formula  space group  theory  result
HfMn₆Co₆  Immm  DFT-r2SCAN  worst-axis ρ_0λ 17.6 ×10⁻¹⁶ Ω m²; current spin polarization 66 %
SrCaRh₂In₄  Amm2  DFT-r2SCAN  worst-axis ρ_0λ 27.6 ×10⁻¹⁶ Ω m²